First-principles data

[r2SCAN+rVV10] CsSrPuCl6 in No. 163: distance to the next valence band of its spin = 0.00 eV, distance to the valence top of the other spin = 2.65 eV
[r²SCAN] Ca2Pt2Au in No. 15: bulk modulus = 85 GPa